orthorhombic InAl2NP2 [Imm2]
functional: PBEsol
formation energy: -0.5 eV per atom

rhombohedral In4AsSb3 [R3m], at the lattice parameters of In4PSb3
functional: r2SCAN
remark: without LO-TO splitting
highest zone-center phonon frequency: 212 cm⁻¹